CaYF5 (No. 14) by r2SCAN+U => magnetic moment 0.00 μB per atom
CuSiO3 (C2/c) by r2SCAN+U => shear modulus 70 GPa, Young's modulus 185 GPa
Ti2V4CoAl3 (No. 166) by PBEsol => formation energy -0.20 eV per atom
BaIn2Sn2Sb2 (No. 166), (01-18) surface by r2SCAN => surface energy 0.52 J/m²
MgSn2As2 (No. 5), nonmagnetic calculation by r2SCAN+rVV10 => volume 28.8 Å³ per atom
Y2CuMnO5 (No. 31), start: r²SCAN by spin-polarised G0W0 from r2SCAN => margin from the conduction edge up to the lowest empty d level by G0W0 from r2SCAN 0.00 eV
La3CuO5 (No. 194) by r2SCAN => density 6.01 g/cm³, energy above competing phases 308 meV/atom, cohesive energy 6.18 eV/atom
Cu2GaAl3P2Se4 (No. 5), light: 638, lifetime: 1, gap: HSE06, bands: semilocal by HSE06, with r2SCAN's spin-orbit correction => calculated band gap in the cell 1.87 eV
LiLa3HfTiO9 (No. 158) by HSE06 => calculated least direct gap 5.11 eV, calculated band gap with spin-orbit coupling 5.07 eV
NaCrP2S6 (Fdd2) by r2SCAN => bulk modulus 23 GPa
MgFe8Ga2TiO16 (No. 122) by r2SCAN+U => formation energy -1.98 eV per atom
CuGeC (No. 143) by r2SCAN => density 5.43 g/cm³, energy above competing phases 70 meV/atom, cohesive energy 5.06 eV/atom, states at Fermi level 0.14 per eV per atom
NaMn2ScO4 (R-3m) by r2SCAN+U => shear modulus 48 GPa, Young's modulus 125 GPa
WMnB (Fmmm), (113) surface by r2SCAN => work function 4.69 eV
BaCo4F12 (No. 12) by r2SCAN+U => density 4.00 g/cm³, energy above competing phases 57 meV/atom
NiPd3Au7 (Cm), double counting: fixed, bands: r2scan, kelvin: 600 by r2SCAN+DMFT at 600 K with a fixed double counting, paramagnetic => paramagnet's gap by DMFT 0.0 eV, paramagnet's largest lasting local moment along one axis by DMFT 0.72 μB, largest instantaneous local moment along one axis by DMFT 1.01 μB